| Crystal | Symmetry | Functional | Result |
|---|---|---|---|
| HfMg5 | P2/m | SCAN+rVV10 | mean density of states in a window of roughly ±0.4 eV centred on EF 0.617 states/eV per atom |
| B2AlP2As | #119 | HSE | calculated direct band gap 1.484 eV |